Computed values

Task: estimate the DFT-PBEsol result for GeSeS (P2/m, #10) (at the lattice parameters of PbSeS).
Answer: theoretical energy gap 0.2 eV

Task: estimate the WC result for In₃B₃As₄Sb₂ (P3m1, #156).
Answer: theoretical energy gap 0.0 eV

Q: What does DFT-HSE06 give for Li₂MgSiS₄ (I4̄, #82)?
A: The theoretical energy gap is 4.5 eV.

Q: What does DFT-HSE06 give for Sn₇Si₂C₃ (P3m1, #156) (at 2 gigapascals)?
A: The theoretical energy gap is 0.0 eV.

Q: What does DFT-r2SCAN give for Ga₂AlAsSe₃ (Cm, #8)?
A: The theoretical energy gap is 0.8 eV.

Task: estimate the DFT-HSE06 result for ordered In₀.₅Al₀.₅As₀.₂₅Sb₀.₇₅ (Fmm2, #42) (at the lattice parameters of Ga₂Al₂AsSb₃).
Answer: theoretical energy gap 1.4 eV

In the lab, Sb2Se3 (orthorhombic, Pnma) shows a band gap of 1.2 eV.
Q: What does PBEsol+D3(BJ) give for Sb₂Se₃ (P3̄m1, #164)?
A: The theoretical energy gap is 0.0 eV.

Q: What does WC give for ordered Cd₀.₂Hg₀.₆Zn₀.₂Se (Imm2, #44)?
A: The theoretical energy gap is 0.0 eV.

Q: What does DFT-r2SCAN give for ordered Ga₀.₂₅Al₀.₇₅As₀.₅P₀.₅ (Pm, #6) (-1.5% [010] uniaxial strain)?
A: The theoretical energy gap is 1.6 eV.

Task: estimate the DFT-HSE06 result for CaAg₂TiSSe₃ (P1, #1).
Answer: theoretical energy gap 1.3 eV

Task: estimate the M11 result for HfTiSnS6 (R3).
Answer: theoretical energy gap 6.4 eV

In experiments on unstrained BN (hexagonal, P63/mmc), the band gap is 6.4 eV (approximate).
Task: estimate the N12-SX result for BN (Fmm2, #42) (+1.5% shear deformation between [100] and [010]).
Answer: theoretical energy gap 4.8 eV

Task: estimate the GW (G0W0@r2SCAN) result for a sheet of ordered GeSe₀.₅Te₀.₅ (uniaxial strain of +1.5% parallel to the shortest primitive vector).
Answer: theoretical energy gap 1.0 eV

Task: estimate the RS-DDH result for C₁₆H₆Cl₂N₄ (P2₁/c, #14) (at 2 gigapascals).
Answer: theoretical energy gap 2.5 eV

Task: estimate the DFT-HSE06 result for ordered Ge₀.₅Sn₀.₂₅Si₀.₂₅O₂ (Pmmm, #47).
Answer: theoretical energy gap 3.6 eV

Task: estimate the HISS result for ordered Ag₂Sn₀.₅Si₀.₅S₃ (Cm, #8) (+4.5% shear deformation between [100] and [010]).
Answer: theoretical energy gap 1.5 eV